Simulation summary

- Si (Fd-3m), interstitial Co at the perfect 60° dislocation, Burgers vector 1/2⟨110⟩, line along ⟨110⟩, glide plane (111), core structure: glide set, with a 5/7 ring and its core atoms paired along the line, one defect per 15.4 Å of line: r2SCAN distance between cobalt and its closest atom in the bulk, charge +1 2.41 Å, net charge on the cobalt atom from Löwdin population analysis, for the bulk defect with total charge +1 0.77 e, Hirshfeld magnetic moment of Co in the bulk in charge state +1 1.61 Bohr magnetons
- interstitial Co atom in amorphous hydrogenated silicon carbonitride, a-SiCN:H, containing 21 at.% H, charge state +1, averaged over the lowest-energy site in each cell: r2SCAN (remark: this method missed its lab check; the glass is a bond-switching model; the guest binds to a flaw of the glass in some cells) shortest interatomic distance from Co 1.89 Å
- single interstitial Co atom in a-GeSe, charge state 0, averaged over the lowest-energy site in each cell: r2SCAN (remark: this method missed its lab check; a learned potential made the glass; an electronic state is unsure) shortest interatomic distance from Co 2.29 Å
- interstitial Co atom in phosphosilicate glass with P/Si ratio 1/8, charge state -1, averaged over the lowest-energy site in each cell: r2SCAN (remark: this method missed its lab check; the glass is a bond-switching model) shortest interatomic distance from Co 1.86 Å
- single interstitial Co atom in a-SrTiO₃, charge state +2, averaged over the lowest-energy site in each cell: r2SCAN (remark: this method missed its lab check; a learned potential made the glass) shortest interatomic distance from Co 1.92 Å